Simulation summary

- CuIrAl10 (Pmmm), +6.75% shear deformation between [010] and [001]: r2SCAN computed bandgap 0.00 eV
- B2 MnPd (Pm-3m), under biaxial strain of -1% in the (111) plane: r²SCAN+SOC (remark: not the ground state) computed bandgap 0.00 eV; vs measured: unstrained MnPd (P4/mmm): band gap 0 eV (metallic, no gap)
- Sr2CaMgCl8 (Pmmm): HSEsol computed bandgap 5.76 eV
- CaPdSi2Ge (I4mm), on the lattice of CaPdGa2Ge: r²SCAN+rVV10+SOC computed bandgap 0.00 eV
- Ru2Ir4CoCu (C222): LDA computed bandgap 0.00 eV
- Ba2Sc2O5 (C2/m): RS-DDH computed bandgap 5.83 eV
- NaHg (R-3m), at 4 GPa: LDA computed bandgap 0.00 eV
- SiO2 (P21), +4.5% shear deformation between [100] and [010]: DD-PBE0 computed bandgap 10.28 eV; vs measured: unstrained SiO2 (phase not stated): band gap 9.0 eV (300 K)